First-principles data

crystal  symmetry  case  theory  remark  specific surface energy [J/m²]
MgFe2  P6_3/mmc  (10-10) surface plane, film 8.3 angstroms in thickness  GGA-PBEsol  -  1.76
lead sulfite  P2_1/m  (010) surface plane, film 8.0 angstroms in thickness  GGA-PBEsol  -  0.43
LaPdCuSn2  P4/nmm  (100) surface plane, film 9.0 angstroms in thickness  HSE  doubtful: it includes the strain energy of another functional's geometry  1.07
Hf2ZrNi  P4/mmm  (110) surface plane, film 6.7 angstroms in thickness  DFT-LDA  doubtful: it includes the strain energy of another functional's geometry  1.95
MgPdAuZn  F-43m  (110) surface plane, film 8.8 angstroms in thickness  HSE  doubtful: it includes the strain energy of another functional's geometry  1.01
BaSrGe3  Cmcm  (100) surface plane, film 9.7 angstroms in thickness  GGA-PBEsol  -  0.85
ZrTiMoPd  F-43m  (110) surface plane, film 9.1 angstroms in thickness  EAM (force field)  -  1.65
Y2PtAg  P4/mmm  (110) surface plane, film 9.9 angstroms in thickness  PET-OMAD-S (machine-learned potential)  -  0.94
Ta2Ir2AlSb  I-42d  (110) surface, 4.3 Å film  GGA-PBEsol  -  2.23
Ca6ZnGa  I4/mmm  (100) surface, 7.8 Å film  MACE-MPA-0 (machine-learned potential)  -  0.51
AgIn8  I4/mmm  (101) surface plane, film 8.2 angstroms in thickness  r²SCAN  doubtful: the cells may differ in a second way, such as a distortion that only some of them made, so their differences needn't come from the stated change  0.35
Hf4In2BN  P-3m1  (10-10) surface, 14.4 Å film  GGA-PBEsol  -  2.37
BaNiF6  R-3m  (11-20) surface, 3.7 Å film  HSE  -  0.25
Ac2Cu2O5  C2/m  (100) surface, 12.7 Å film  HSE  doubtful: it includes the strain energy of another functional's geometry  0.52
VCr4Al  P4/mmm  (101) surface plane, film 10.9 angstroms in thickness  r²SCAN  doubtful: it includes the strain energy of another functional's geometry  3.02
Ti5Rh4Pd  P4/mmm  (101) surface plane, film 11.5 angstroms in thickness  DFT-LDA  doubtful: it includes the strain energy of another functional's geometry  2.59
LaIr2In2  I4/mmm  (100) surface plane, film 4.3 angstroms in thickness  PET-MAD-S 1.6 (machine-learned potential)  -  1.12
Rb4Hg2O  C2/m  (010) surface plane, film 8.5 angstroms in thickness  r²SCAN  doubtful: the cells may differ in a second way, such as a distortion that only some of them made, so their differences needn't come from the stated change  0.16
CoPtNi3  R3m  (11-20) surface plane, film 6.4 angstroms in thickness  DFT-LDA  doubtful: it includes the strain energy of another functional's geometry  2.96
KTlI2  R-3m  (11-20) surface plane, film 7.4 angstroms in thickness  r²SCAN  -  0.20
SrFe2ZrO6  Pmn2_1  (110) surface plane, film 8.8 angstroms in thickness  rigid-ion Morse (force field)  not the ground state  2.87
Fe3Al2  Fdd2  (010) surface plane, film 9.2 angstroms in thickness  HSE  doubtful: it includes the strain energy of another functional's geometry  1.86
YScPt  P-62m  (10-10) surface plane, film 6.1 angstroms in thickness  GGA-PBEsol  -  1.39
BaAsF  C2/m  (010) surface plane, film 8.9 angstroms in thickness  HSE  doubtful: it includes the strain energy of another functional's geometry  0.27
beta-RhBi2  -  (010) surface plane, film 12.8 angstroms in thickness  r2SCAN+SOC  doubtful: it includes the strain energy of another functional's geometry  0.67
Mg4NiAu2  R-3m  (10-10) surface plane, film 5.2 angstroms in thickness  GGA-PBEsol  -  1.17
MgScAu2Si2  P-6m2  (11-20) surface plane, film 4.2 angstroms in thickness  GGA-PBEsol  -  1.43
ScFe4As2  P4_2/mnm  (001) surface plane, film 9.3 angstroms in thickness  r²SCAN  doubtful: it includes the strain energy of another functional's geometry  1.35
PdAg  P-6m2  (11-20) surface plane, film 8.4 angstroms in thickness  PET-MAD-S 1.6 (machine-learned potential)  -  1.42
Lu2MoO6  I-42m  (101) surface plane, film 11.6 angstroms in thickness  PET-MAD-S 1.6 (machine-learned potential)  -  0.91
NbCu2  P6_3/mmc  (10-10) surface plane, film 4.2 angstroms in thickness  GGA-PBEsol  -  2.07
Ba2Ag2AsSb  P-6m2  (11-20) surface plane, film 9.4 angstroms in thickness  r²SCAN  -  0.72